{"formula": "O12 Sb2 W3", "sg": "#173", "xc": "r2SCAN+U+rVV10", "net magnetic moment [μB per atom]": 0.00}
{"formula": "Mo2 O6 Ta1", "sg": "#102", "xc": "r2SCAN+U", "density [g/cm³]": 7.30, "energy above competing phases [meV/atom]": 16}
{"formula": "Be7 C2 N2", "sg": "#115", "case": "(112)-oriented surface", "xc": "r2SCAN", "surface energy [J/m²]": 1.80}
{"formula": "Al1 B2 In1 O6", "sg": "#155", "xc": "r2SCAN", "formation energy [eV per atom]": -2.61}
{"formula": "strontium metasilicate", "sg": "#2", "xc": "HSE06", "theoretical least direct gap [eV]": 6.48, "theoretical band gap with spin-orbit coupling [eV]": 6.39}
{"formula": "Li2CoRuSb2", "sg": "P-4m2", "xc": "PBEsol", "net magnetic moment [μB per atom]": 0.00}
{"formula": "Nb2 O7 Sn2", "sg": "#15", "xc": "HSE06", "net magnetic moment [μB per atom]": 0.00}
{"formula": "Cs1 Ga1 O8 Se2", "sg": "#148", "xc": "G0W0@r2SCAN", "theoretical band gap by G0W0 [eV]": 6.68}